{"formula": "Sr2ZrHfO6", "sg": "Amm2", "case": "starting from the monoclinic Cm structure", "xc": "HSE06@PBE", "calculated minimum direct energy gap [eV]": 5.802}
{"formula": "Sc3InGaN5", "sg": "I4mm", "xc": "DFT (PBEsol)", "theoretical density [g cm⁻³]": 5.761, "mean nearest-neighbour distance [Å]": 2.167, "unit-cell parameter a [Å]": 3.168, "lattice constant c [Å]": 22.37, "mean bond length between the Ga site and its 6 nearest neighbours [Å]": 2.200}